Formula & Symmetry & Theory & λ_dip (reflectance) [nm] & Reflectivity at the dip wavelength [%] \\
\hline
V6Mo & No. 148 & DFT-r2SCAN & 430 & 51 \\
Sc2Rh6C & No. 225 & DFT-r2SCAN & 700 & 49 \\
antiperovskite Co3SnC & - & DFT-r2SCAN & 430 & 35 \\
Ba2Pd2Zn & No. 71 & DFT-r2SCAN & 450 & 39 \\
RhZn5 & No. 189 & DFT-r2SCAN & 470 & 44 \\
Mg3Pd2Au & No. 123 & DFT-r2SCAN & 520 & 63 \\
La2AlGe3 & No. 25 & DFT-r2SCAN & 410 & 43 \\
LiSc2Mg5 & No. 139 & DFT-r2SCAN & 540 & 54 \\
Ca2Au5Ga3 & No. 115 & DFT-r2SCAN & 610 & 57 \\
Ba4Zn3 & I4/mmm & r2SCAN+rVV10 & 550 & 52 \\
Ti4InAlN2 & No. 187 & DFT-r2SCAN & 740 & 49 \\
WAlSi & No. 107 & DFT-r2SCAN & 530 & 33 \\
YCu2 & No. 74 & DFT-r2SCAN & 470 & 45 \\
CaCu5Al7 & No. 44 & DFT-r2SCAN & 720 & 61 \\
YMgAgGa & No. 216 & DFT-r2SCAN & 570 & 51 \\
Ba2PtAuN & No. 123 & r2SCAN+rVV10 & 420 & 22 \\
Y3Al2Ge4 & P-1 & DFT-r2SCAN & 420 & 51 \\
umangite (Cu3Se2) & - & DFT-r2SCAN & 620 & 17 \\
V4CuAlC2 & No. 187 & DFT-r2SCAN & 410 & 43 \\
Ca3AgSn3Bi2 & No. 189 & r2SCAN+rVV10 & 670 & 45 \\
La3Pd4P4 & Immm & DFT-r2SCAN & 480 & 37 \\
Ba3Cu2Ge4 & No. 12 & DFT-r2SCAN & 500 & 35 \\
KLiSn & No. 139 & DFT-r2SCAN & 730 & 17 \\
Ca5Au2In & I4/mcm & DFT-r2SCAN & 570 & 63 \\